Computed values

When the (100) surface of Zn2InAl2 [I4/mmm] (9.9 Å film) is calculated with r2SCAN, the mean distance to the nearest neighbour is 2.615 Å, the distance between the film's outermost nuclei is 8.056 Å and the shortest distance between two atoms is 2.401 Å.
When an isolated sheet of Ga₂SeS [R3m] (2 layers) is calculated with r2SCAN+D3(BJ), the mean distance to the nearest neighbour is 2.393 Å, the height between the outermost atoms is 12.61 Å and the mean spacing of the layers is 7.946 Å.